Calculated properties

| Formula | Symmetry | Method | Result |
|---|---|---|---|
| Ce4N2Te2S | C2/m | r²SCAN | zz component of the S electric-field-gradient tensor in its principal axis system -1.67 ×10²¹ V/m²; S quadrupolar asymmetry parameter η_Q 0.95; S quadrupolar coupling magnitude 2.81 MHz; highest NQR transition frequency for S 1.60 MHz |
| Ga3Co8Fe4Si | R-3m | r²SCAN | zz component of the Si electric-field-gradient tensor in its principal axis system -0.70 ×10²¹ V/m²; Si quadrupolar asymmetry parameter η_Q 0.00 |
| Ru2Ba5O9Br2 | P6_3/mmc | r²SCAN | zz component of the Ru electric-field-gradient tensor in its principal axis system -0.95 ×10²¹ V/m²; Ru quadrupolar asymmetry parameter η_Q 0.09; Ru quadrupolar coupling magnitude 10.5 MHz; highest NQR transition frequency for Ru 3.16 MHz; zz component of the Br electric-field-gradient tensor in its principal axis system 0.04 ×10²¹ V/m²; Br quadrupolar asymmetry parameter η_Q 0.29 |
| URb6S6 | R-3 | r²SCAN+rVV10 | zz component of the Rb electric-field-gradient tensor in its principal axis system 4.54 ×10²¹ V/m²; Rb quadrupolar asymmetry parameter η_Q 0.85; Rb quadrupolar coupling magnitude 14.7 MHz; highest NQR transition frequency for Rb 8.16 MHz; zz component of the U electric-field-gradient tensor in its principal axis system 5.78 ×10²¹ V/m²; U quadrupolar asymmetry parameter η_Q 0.00 |
| strontium orthostannate | Cmce | r²SCAN | zz component of the Sr electric-field-gradient tensor in its principal axis system -5.43 ×10²¹ V/m²; Sr quadrupolar asymmetry parameter η_Q 0.38; Sr quadrupolar coupling magnitude 40.0 MHz; highest NQR transition frequency for Sr 6.59 MHz; zz component of the Sn electric-field-gradient tensor in its principal axis system -7.30 ×10²¹ V/m²; Sn quadrupolar asymmetry parameter η_Q 0.21 |
| C20H19F | P-1 | r²SCAN+rVV10 | zz component of the F electric-field-gradient tensor in its principal axis system 26.9 ×10²¹ V/m²; F quadrupolar asymmetry parameter η_Q 0.16 |
| Zr8Fe2Ni | C2/m | r²SCAN | zz component of the Fe electric-field-gradient tensor in its principal axis system 6.31 ×10²¹ V/m²; Fe quadrupolar asymmetry parameter η_Q 0.07; zz component of the Ni electric-field-gradient tensor in its principal axis system 2.40 ×10²¹ V/m²; Ni quadrupolar asymmetry parameter η_Q 0.81; Ni quadrupolar coupling magnitude 9.40 MHz; highest NQR transition frequency for Ni 5.19 MHz |
| Fe2MgKCl8 | C2/m | r²SCAN+U+rVV10 | zz component of the K electric-field-gradient tensor in its principal axis system -1.68 ×10²¹ V/m²; K quadrupolar asymmetry parameter η_Q 0.13; K quadrupolar coupling magnitude 2.45 MHz; highest NQR transition frequency for K 1.23 MHz; zz component of the Mg electric-field-gradient tensor in its principal axis system -0.43 ×10²¹ V/m²; Mg quadrupolar asymmetry parameter η_Q 0.06 |
| NaGaS2 | I-42d | r²SCAN | zz component of the Na electric-field-gradient tensor in its principal axis system 1.15 ×10²¹ V/m²; Na quadrupolar asymmetry parameter η_Q 0.00; Na quadrupolar coupling magnitude 2.89 MHz; highest NQR transition frequency for Na 1.45 MHz; zz component of the Ga electric-field-gradient tensor in its principal axis system 3.16 ×10²¹ V/m²; Ga quadrupolar asymmetry parameter η_Q 0.00 |
| CuRa2PoO6 | I4/mmm | r²SCAN+U | zz component of the Po electric-field-gradient tensor in its principal axis system -27.1 ×10²¹ V/m²; Po quadrupolar asymmetry parameter η_Q 0.01 |
| BAsO3 | P21/c | r²SCAN+rVV10 | zz component of the B electric-field-gradient tensor in its principal axis system 2.57 ×10²¹ V/m²; B quadrupolar asymmetry parameter η_Q 0.09; B quadrupolar coupling magnitude 2.52 MHz; highest NQR transition frequency for B 1.26 MHz; zz component of the As electric-field-gradient tensor in its principal axis system -28.1 ×10²¹ V/m²; As quadrupolar asymmetry parameter η_Q 0.10 |
| magnesium hexafluorosilicate | R-3 | r²SCAN | zz component of the F electric-field-gradient tensor in its principal axis system 13.9 ×10²¹ V/m²; F quadrupolar asymmetry parameter η_Q 0.09 |
| GaMnPt2 | I4/mmm | r²SCAN | zz component of the Mn electric-field-gradient tensor in its principal axis system -2.30 ×10²¹ V/m²; Mn quadrupolar asymmetry parameter η_Q 0.00; Mn quadrupolar coupling magnitude 18.4 MHz; highest NQR transition frequency for Mn 5.51 MHz; zz component of the Ga electric-field-gradient tensor in its principal axis system -0.80 ×10²¹ V/m²; Ga quadrupolar asymmetry parameter η_Q 0.00 |
| SnCaTeO6 | P-31c | r²SCAN | zz component of the Ca electric-field-gradient tensor in its principal axis system -0.66 ×10²¹ V/m²; Ca quadrupolar asymmetry parameter η_Q 0.00; Ca quadrupolar coupling magnitude 0.652 MHz; highest NQR transition frequency for Ca 0.140 MHz; zz component of the Sn electric-field-gradient tensor in its principal axis system 6.70 ×10²¹ V/m²; Sn quadrupolar asymmetry parameter η_Q 0.00 |
| C13H9N3O | Cc | r²SCAN+rVV10 | zz component of the O electric-field-gradient tensor in its principal axis system 14.2 ×10²¹ V/m²; O quadrupolar asymmetry parameter η_Q 0.47; O quadrupolar coupling magnitude 8.77 MHz; highest NQR transition frequency for O 2.53 MHz |
| YCa2SrSe4 | P2/m | r²SCAN+rVV10 | zz component of the Sr electric-field-gradient tensor in its principal axis system -0.75 ×10²¹ V/m²; Sr quadrupolar asymmetry parameter η_Q 0.15; Sr quadrupolar coupling magnitude 5.56 MHz; highest NQR transition frequency for Sr 0.926 MHz; zz component of the Y electric-field-gradient tensor in its principal axis system -0.51 ×10²¹ V/m²; Y quadrupolar asymmetry parameter η_Q 0.01 |